Simulation summary

optB88-vdW//rev-vdW-DF2 predicts that the reaction SiH2I2* → SiHI2* + H* on Ru/Si-terminated CsCl-type RuSi(110) precovered with 5.1 I per nm² (0.97 nm² cell) (remark: the same calculation in rev-vdW-DF2 missed its lab check on clean surfaces' barriers) has a forward activation barrier from the adsorbed reactant of 0.75 eV and an apparent activation barrier, referenced to the gas-phase reactant of 0.14 eV. r2SCAN+rVV10//rev-vdW-DF2 predicts that the surface reaction H₂O_ads → OH_ads + H_ads on single-crystal Rh(100) (remark: the same calculation in rev-vdW-DF2 missed its lab check) has a forward activation barrier from the adsorbed reactant of 0.60 eV and an apparent activation barrier, referenced to the gas-phase reactant of -0.06 eV. RPBE//rev-vdW-DF2 predicts that the loss of one H atom from adsorbed HCOOH to the Ru(101̄5) surface, leaving HCOO* and H*, at an oxygen precoverage of 8.9 atoms per nm² (in-plane cell area 1.35 nm²) (remark: the layer rearranges into a higher form than its reference, and a lower one may exist; the search may have missed a lower arrangement of the layer) has a forward activation barrier from the adsorbed reactant of 1.04 eV, a reverse Ea relative to isolated adsorbed products of 0.99 eV and a difference in gas-referenced transition-state energy between the covered and clean surfaces (covered − clean) of 0.93 eV. RPBE//rev-vdW-DF2 predicts that H loss from adsorbed SiH₃CH₃ to give SiH₂CH₃* and H* on the Ni/Si termination of NiSi(111) in the presence of preadsorbed Si (2.6 atoms nm⁻²) (in-plane cell area 1.16 nm²) (remark: the reactant is unbound in this method, so this means little) has a forward activation barrier from the adsorbed reactant of 0.58 eV. r2SCAN+rVV10//rev-vdW-DF2 gives the dissociation of adsorbed MoO₂I into adsorbed MoOI and O on O-precovered Mo(110) (6.2 O atoms per nm²) (in-plane cell area 1.12 nm²) (remark: the same calculation in rev-vdW-DF2 missed its lab check on clean surfaces' barriers; the layer rearranges into a higher form than its reference, and a lower one may exist) a forward activation barrier from the adsorbed reactant of 0.51 eV. RPBE//rev-vdW-DF2 gives CH₃CH(ads) → CH₂CH(ads) + H(ads) on Al-terminated NiAl(100) a forward activation barrier from the adsorbed reactant of 1.13 eV. rev-vdW-DF2 predicts that on Ir(100), the step Ir(cyclo-CCHCHCHCH)(CO)₂(a) → Ir(CO)₂(a) + cyclo-CCHCHCHCH(a) (remark: this method missed its lab check; an adsorbate's ring lies on the surface, and has nearly left its metal) has a forward activation barrier from the adsorbed reactant of 0.75 eV. optB88-vdW//rev-vdW-DF2 predicts that the reaction CH* → C* + H* on Al/Cu-terminated η2-CuAl(001) (axes b < c < a) (remark: the same calculation in rev-vdW-DF2 missed its lab check) has a forward activation barrier from the adsorbed reactant of 1.89 eV. RPBE//rev-vdW-DF2 predicts that the surface reaction BHF₂_ads → BHF_ads + F_ads on single-crystal Pt(111) (remark: only an estimate, as no saddle converged; further bonds break past the saddle; the top lies below the separated reactants or products) has a forward activation barrier from the adsorbed reactant of 1.14 eV and an apparent activation barrier, referenced to the gas-phase reactant of 1.19 eV. rev-vdW-DF2 predicts that the SiH₃CH₃* → CH₃* + SiH₃* step on Si-terminated C54 TiSi₂(111) at a N(CH₃)₂ pre-coverage of 3.7 nm⁻² (in-plane cell area 1.36 nm²) (remark: this method missed its lab check on clean surfaces' barriers; the layer rearranges into a higher form than its reference, and a lower one may exist) has a forward activation barrier from the adsorbed reactant of 1.90 eV, a reverse Ea relative to isolated adsorbed products of 1.49 eV and an apparent activation barrier, referenced to the gas-phase reactant of 1.60 eV.